First-principles data

orthorhombic KTeF7 (Fmm2) by r²SCAN -> net moment 0.00 μB per atom
monoclinic K3AgTe5 (P2/m) by r2SCAN+rVV10 -> net moment 0.00 μB per atom
CsRb2KS4 (P3m1) by r2SCAN+rVV10 -> net moment 0.00 μB per atom
orthorhombic U3Ni4Ge4 (Immm) by r²SCAN -> net moment 0.00 μB per atom
hexagonal Na3Sr3VAs4 (P63mc) by r²SCAN -> net moment 0.18 μB per atom
tetragonal AgMoF8 (I-4m2) by HSE -> net moment 0.00 μB per atom
cubic Tl3SbS4 (I-43m) by HSEsol -> net moment 0.00 μB per atom
Cd(OH)2·4H2O (P1) by r2SCAN+rVV10 -> net moment 0.00 μB per atom
cotunnite-type SrH2 (Pnma) by HSE -> net moment 0.00 μB per atom
monoclinic La(OH)3·H2O (Cm) by r2SCAN+rVV10 -> net moment 0.00 μB per atom
monoclinic MnSbF8 (C2/m) by r2SCAN+U+rVV10 (remark: the magnetic order is undecided) -> net moment 0.40 μB per atom
SrAuP (P63/mmc) by r2SCAN+rVV10 -> net moment 0.00 μB per atom
rhombohedral K3Ag3Bi2 (R-3m) by r²SCAN -> net moment 0.00 μB per atom
trigonal Tl2S (P-3m1) by r2SCAN+rVV10 -> net moment 0.00 μB per atom
monoclinic Zr4IrSi4 (C2/m) by r²SCAN -> net moment 0.00 μB per atom
monoclinic AgSeS8 (C2) by GGA-PBE -> net moment 0.00 μB per atom